Calculated properties

With r²SCAN, we obtain for Na4Fr4Te3Se (I4mm) (uniaxial strain ∥ [110]: +3%) an energy relative to the unstrained cell of 2.452 meV/atom and a uniaxial stress, positive in tension of 0.659 GPa.
Calculations on Ag3LiI4 (I-42m) (ε_biax = +3% in the (001) plane, all other strains zero) with PBEsol+D3 yield an energy relative to the unstrained cell of 10.38 meV/atom and a mean in-plane stress, positive in tension of 1.489 GPa.
With GGA-PBEsol, we obtain for Ga3InP2Sb2 (R3m) (+3% shear deformation between [11-20] and [1-100]) an energy relative to the unstrained cell of 2.466 meV/atom and a shear stress of 1.030 GPa.
With rVV10, we obtain for GeSb2S4 (R-3m) ((0001) in-plane biaxial strain of -3%) an energy relative to the unstrained cell of 15.16 meV/atom and a mean in-plane stress, positive in tension of -3.489 GPa.